* InAlSb2 [P3m1], -1% biaxial strain in the (0001) plane: PET-OMAD-S (machine-learned potential) energy difference ΔE with respect to the unstrained lattice 1.852 meV per atom, average in-plane stress (σxx + σyy)/2 (tensile > 0) -0.942 GPa
* scandium zinc indium oxide (ScZnInO4) [R3m], +4.5% [0001]/[11-20] shear strain: DFT (LDA) energy difference ΔE with respect to the unstrained lattice 4.159 meV per atom, stress in shear 2.408 GPa